{"compound": "bare W(110)", "system": "bis(cyclopentadienyl)dimethylhafnium adsorbed on a full inhibitor layer of butanethiol (bound by BuSH → C4H9* + S* + ½ H2; 2.7 per nm²), less one molecule per cell,, 1.48 nm² cell", "method": "r2SCAN+rVV10", "remark": "not checked against measurements", "energy of molecular adsorption, with negative values meaning bound [eV]": -1.21}
{"compound": "amorphous HfO2 with 6.7 OH/nm²", "system": "HfCl4 adsorbed on a full inhibitor layer of butanethiol (bound by BuSH + OH* → C4H9S* + H2O; 3.3 per nm²), lateral cell area: 1.19 nm²", "method": "r2SCAN+rVV10", "remark": "not checked against measurements; includes a rearrangement of the surface; one patch of a glass that a learned potential made", "energy of molecular adsorption, with negative values meaning bound [eV]": -1.50}
{"compound": "bare Pt(111)", "system": "tricarbonyl(trimethylenemethane)ruthenium adsorbed on a full inhibitor layer of bis(dimethylamino)dimethylsilane (bound by SiMe2(NMe2)2 → SiC6H17N2* + ½ H2; 1.2 per nm²), 1.67 nm² cell", "method": "r2SCAN+rVV10", "remark": "not checked against measurements", "energy of molecular adsorption, with negative values meaning bound [eV]": -2.28}
{"compound": "a-Si3N4 with an areal density of 4.3 per nm² for NH2 and 4.3 per nm² for NH", "system": "(cyclopentadienyl)tris(dimethylamido)hafnium adsorbed on a full inhibitor layer of CF3COOH (bound by CF3COOH + NH2* → C2O2F3* + NH3; 3.4 per nm²), lateral cell area: 1.16 nm²", "method": "optB88-vdW//r2SCAN+rVV10", "remark": "not checked against measurements; one patch of a glass that a learned potential made; the slab has a lower form", "energy of molecular adsorption, with negative values meaning bound [eV]": -1.05}
{"compound": "amorphous TiO2 with 4.1 OH/nm²", "system": "MoCl5 adsorbed on a full inhibitor layer of bis(dimethylamino)dimethylsilane (bound by SiMe2(NMe2)2 + H* → SiC4H12N* + C2H7N; 2.0 per nm²), lateral cell area: 1.46 nm²", "method": "optB88-vdW//r2SCAN+rVV10", "remark": "not checked against measurements; one patch of a glass that a learned potential made; the adsorbed precursor is ionized, so this holds only at about one per cell", "energy of molecular adsorption, with negative values meaning bound [eV]": -1.03}
{"compound": "clean Cu(111)", "system": "pentakis(dimethylamido)tantalum adsorbed on a full inhibitor layer of acetylacetone (enol) (bound by Hacac → C5H7O2* + ½ H2; 2.7 per nm²), lateral cell area: 1.48 nm²", "method": "r2SCAN+rVV10", "remark": "not checked against measurements", "energy of molecular adsorption, with negative values meaning bound [eV]": -0.68}
{"compound": "AlN(0001), with NH2 on three in four of the top Al atoms and NH3 on the rest", "system": "RuO4 adsorbed, 1.00 nm² cell", "method": "HSE06-D3(BJ)//r2SCAN+rVV10", "remark": "not checked against measurements; the polar slab has an unscreened field", "energy of molecular adsorption, with negative values meaning bound [eV]": -0.43}
{"compound": "hydroxylated monoclinic ZrO2(-111), with 4.5 bridging OH per nm²", "system": "bis(ethylcyclopentadienyl)ruthenium adsorbed on a full inhibitor layer of butanethiol (bound by BuSH + OH* → C4H9S* + H2O; 3.0 per nm²), less one molecule per cell,, 1.33 nm² cell", "method": "HSE06-D3(BJ)//r2SCAN+rVV10", "remark": "not checked against measurements; includes a rearrangement of the surface", "energy of molecular adsorption, with negative values meaning bound [eV]": -1.31}